compound	case	functional	remark	result
Ru(0001) with one hcp-bound O atom per four top-layer Ru atoms (2×2 periodicity)	I atom (bonded to Ti, and to 3 Ru of the surface; one of 2 alike) of intact adsorbed TiI4, surface coverage 0.99 nm⁻²	RPBE ΔSCF on r2SCAN+rVV10 geometries	not checked against measurements; partly dissociated, with a bond stretched by over 18%; at best metastable, as a reacted form is lower; a bond of the surface opens	core-level I 3d5/2 binding-energy shift (relative to I bonded to Ti in gaseous titanium tetraiodide, after adding the adsorbate-free surface's work function) -1.06 eV
reaction CH2NC* → CH2* + CN* on Ni-terminated δ-Ni2Si(100) (axes b < a < c)	-	RPBE//rev-vdW-DF2	not checked against measurements	energy of reaction with all species adsorbed separately -0.28 eV